Computed values

Task: estimate the PBEsol on HSE06 bands with spin–orbit coupling result for holes in ZnO (F-43m).
Answer: 300 K drift mobility 22 cm²/Vs, weighted mobility μw at 300 K 99 cm²/Vs, carrier diffusion coefficient at 300 K 0.57 cm²/s, momentum relaxation time at 300 K 21 fs, relative contribution of the acoustic branches to electrical resistivity (nearest 5%) 25 and conductivity effective mass at 300 K 1.7 m_0

Task: estimate the PBEsol on HSE06 bands with spin–orbit coupling result for negative charge carriers (e⁻) in cadmium silicon phosphide chalcopyrite.
Answer: drift mobility μa along a at T = 300 K 600 cm²/Vs and drift mobility μc along c at T = 300 K 360 cm²/Vs

Q: What does PBEsol on HSE06 bands with spin–orbit coupling give for positive charge carriers (holes) in CaC2-type barium peroxide (remark: At their thermal speed the carriers would travel less than 0.5 nm between collisions, so transport in bands, which the calculation assumes, doesn't hold)?
A: The 300 K drift mobility is 1.8 cm²/Vs, the weighted mobility μw at 300 K is 17 cm²/Vs, the carrier diffusion coefficient at 300 K is 0.047 cm²/s, the momentum relaxation time at 300 K is 3.1 fs, the relative contribution of the acoustic branches to electrical resistivity (nearest 5%) is 15 and the conductivity effective mass at 300 K is 3.0 m_0.

Q: What does PBEsol on HSE06 bands give for negative charge carriers (e⁻) in rock salt yttrium mononitride (Fm3̄m) (remark: The power factor isn't converged with the carriers' mesh of wavevectors)?
A: The 300 K drift mobility is 610 cm²/Vs, the weighted mobility μw at 300 K is 330 cm²/Vs, the carrier diffusion coefficient at 300 K is 16 cm²/s, the momentum relaxation time at 300 K is 86 fs, the relative contribution of the acoustic branches to electrical resistivity (nearest 5%) is 5 and the conductivity effective mass at 300 K is 0.25 m_0.